Computed values

## BaNi₂Si₂ (Cmcm, #63)
DFT-r2SCAN results
bulk modulus: 70 GPa

## Mn2CoSn (Imm2)
DFT-r2SCAN results
density: 7.91 g/cm³
energy above competing phases: 142 meV/atom
cohesive energy: 3.64 eV/atom
states at Fermi level: 0.56 per eV per atom

## scandium oxysulfide (P6₃/mmc, #194)
DFT-HSE06 results
calculated band gap: 3.20 eV

## Na₂MnO₃ (C2/m, #12)
DFT-HSE06 results
net moment: 0.00 μB per atom

## Dy₃NiGaSe₇ (P6₃, #173)
DFT-r2SCAN results
shear modulus: 31 GPa
Young's modulus: 79 GPa

## ZrIrSi (Pnma), (013) surface
DFT-r2SCAN results
work function: 4.14 eV

## Ti₃GaN (Cmcm, #63)
DFT-r2SCAN results
net moment: 0.00 μB per atom

## ZrS3 (P21/m)
r2SCAN+rVV10 results
volume: 20.9 Å³ per atom